Computed values

Formula, Symmetry, Case, Functional, ¹³C hyperfine tensor eigenvalue with the smallest absolute value [MHz], Principal ¹³C hyperfine coupling constant of intermediate magnitude [MHz], Largest-magnitude principal value of the ¹³C hyperfine tensor [MHz], Core contribution to A_iso(¹³C) [MHz]
4H-SiC, P63mc, "N on C's site next to a vacancy of Si, 4H polytype, charge -2, spin 1/2, on the hexagonal site of C and the quasi-cubic site of Si, about C1 symmetry, nucleus: C with 3 Si at 1.78 Å, 3.38 Å from the atom with the most spin", HSE06, 9.91, 10.0, 26.9, -6.05